Computed values

Zr<sub>3</sub>AlC<sub>2</sub> MAX phase, carbon-site oxygen, O doping level: 6.25% | r²SCAN | density of states within about 0.4 eV of the Fermi energy 0.274 states/eV per atom
CdZnGe<sub>2</sub>As<sub>4</sub> (I-4, tetragonal) | r²SCAN | bulk modulus K 66 GPa
SrMgAgZn (R3m, rhombohedral), (11-20) surface, 4.7 Å thin film | r²SCAN | γ<sub>surf</sub> 0.71 J/m^2
AgInGeO<sub>4</sub> (I-4, tetragonal) | HSE | calculated E<sub>g</sub> 2.22 eV
SnWMoS<sub>6</sub>, two-dimensional crystal | LAK | calculated largest E<sub>g</sub> near the Fermi energy 0.619 eV | calculated energy gap between occupied and unoccupied states 0.619 eV
BaAuIn<sub>2</sub>Ge (I4mm, tetragonal), neutral indium vacancy, 25-atom supercell | BEEF-vdW | density of states within about 0.4 eV of the Fermi energy 0.358 states/eV per atom
Hf<sub>2</sub>NiSi<sub>2</sub> (C2/m, monoclinic), neutral nickel vacancy, 30-atom supercell | r²SCAN (remark: doubtful: the average over energy may be far from the value at the Fermi level itself, and can even change the other way) | density of states within about 0.4 eV of the Fermi energy 0.455 states/eV per atom
Sr<sub>2</sub>MnS<sub>2</sub>F<sub>2</sub> (P-4m2, tetragonal), manganese-site indium, 1 of 4 replaced | EV93 | total spin magnetic moment of the cell 4.011 Bohr magnetons | maximum site-projected spin moment 4.190 Bohr magnetons
Ti<sub>8</sub>ZnSb<sub>2</sub> (C2/m, monoclinic) | HSE12 | calculated E<sub>g</sub> 0.00 eV
NbW<sub>4</sub>Mo (Amm2, orthorhombic) | PET-MAD-S 1.6 (machine-learned potential) | lowest zone-center optical phonon frequency (negative if imaginary) 111.4 1/cm
Co<sub>6</sub>Hf<sub>2</sub>ZrSi<sub>6</sub> (C2/m, monoclinic), cobalt-site platinum (site 2 of 2), 1 of 12 replaced | r2SCAN+SOC | density of states within about 0.4 eV of the Fermi energy 0.489 states/eV per atom
Co<sub>7</sub>Cu (Imm2, orthorhombic), (100) surface, 4.9 Å thin film | r²SCAN | average nearest-neighbor distance 2.380 Å | height difference between the highest and lowest nuclei in the film 3.729 Å | shortest interatomic distance 2.352 Å
Ba<sub>4</sub>CuAgO<sub>8</sub> (Cmmm, orthorhombic) | GGA-PBEsol | volume per atom 15.1 Å^3/atom
Hf<sub>4</sub>AuZnN<sub>2</sub> (P-6m2, hexagonal), (11-20) surface, 8.0 Å thin film | r²SCAN | average nearest-neighbor distance 2.280 Å | height difference between the highest and lowest nuclei in the film 6.859 Å | shortest interatomic distance 2.083 Å
MgSc<sub>3</sub>S (Pm-3m, cubic) | v2-sregTM | density of states within about 0.4 eV of the Fermi energy 0.823 states/eV per atom
Pd3Pt2NiGe3 (Pm), Ir substituting for Pt (4-fold site), 1 in 8 | r²SCAN | cell length a 6.449 Å | unit cell dimension b 3.614 Å | lattice parameter c 6.526 Å | mean distance between the dopant and its 4 nearest neighbours 2.436 Å | per-atom volume change ΔV/V<sub>0</sub> -0.087 %
Fe<sub>8</sub>Co<sub>2</sub>Pd<sub>4</sub>CuNi (I4/mmm, tetragonal) | MACE-MPA-0 (machine-learned potential) | transverse acoustic velocity v<sub>T</sub> in polycrystalline form 2.626 km s⁻¹ | elastic-constant Debye temperature T<sub>D</sub> 374.4 K
Y3Sc4AlN8 (P2), neutral Sc-on-Y antisite (site 3 of 3), 32-atom cell | TPSSh | calculated largest E<sub>g</sub> near the Fermi energy 0.830 eV | calculated energy gap between occupied and unoccupied states 0.830 eV
NaCaCoH6 (F-43m) | HSE | calculated lowest direct band-gap energy E<sub>dir</sub> 4.498 eV
In<sub>2</sub>AsSb (Pm, monoclinic), antimony-site tin (site 3 of 3), 1 of 6 replaced | r2SCAN-L | calculated energy gap between occupied and unoccupied states 0.000 eV
Cr<sub>2</sub>FeGaN (P4/mmm, tetragonal), neutral iron on the gallium site, 30-atom supercell | PBEsol+DMFT | long-time d-shell moment in the paramagnet (maximum over sites) 2.539 Bohr magnetons | largest instantaneous d-shell magnetic moment 2.796 Bohr magnetons
Fe<sub>4</sub>Al<sub>3</sub>Si (P4/mmm, tetragonal), (110) surface, 6.0 Å thin film | r²SCAN | density of states within about 0.2 eV of the Fermi energy 0.682 states/eV per atom | spin polarization around the Fermi energy -46.45 % | maximum site-projected spin moment 2.448 Bohr magnetons
CaAg2Ga (R-3m), (10-10) surface, 7.8 Å film | DFT-LDA | electron work function 3.82 eV
Ni7PdSe8 (P-3m1) | r²SCAN | volume per atom 15.6 Å^3/atom
KNO<sub>2</sub> (P2<sub>1</sub>/c, monoclinic), (001) surface, 6.7 Å thin film | GGA-PBEsol | VBM depth below vacuum 5.19 eV
BaCaSb (P4/nmm, tetragonal) | r2SCAN+SOC | density of states within about 0.2 eV of the Fermi energy 1.536 states/eV per atom
Fe<sub>3</sub>As (P6<sub>3</sub>/mmc, hexagonal), (10-10) surface, 13.0 Å thin film | HSE03 (remark: doubtful: it includes the strain energy of another functional's geometry) | γ<sub>surf</sub> 0.60 J/m^2
USi3 (Pm-3m) | GGA-PBEsol | density of states within about 0.4 eV of the Fermi energy 0.822 states/eV per atom
NiIn<sub>2</sub>SnO<sub>6</sub> (R3, rhombohedral) | r²SCAN | maximum site-projected spin moment 1.677 Bohr magnetons
Y<sub>2</sub>GeCl<sub>2</sub> (R-3m, rhombohedral), two-dimensional crystal, 2L | HSE12s | calculated E<sub>g</sub> 0.48 eV
In<sub>3</sub>GaAl<sub>3</sub>As<sub>7</sub> (Imm2, orthorhombic), neutral aluminum vacancy (site 3 of 3), pure-element reservoirs, 28-atom supercell | HSE (remark: doubtful: it includes the strain energy of another functional's geometry) | formation enthalpy 4.65 eV
TiPdGe (P-6m2, hexagonal), (11-20) surface, 10.6 Å thin film | r²SCAN | γ<sub>surf</sub> 1.75 J/m^2